V₂PtNi₈ (001) surface in C2/m, 10.8 Å thick | r2SCAN | mean density of states in a window of roughly ±0.2 eV centred on EF: 1.117 states/eV per atom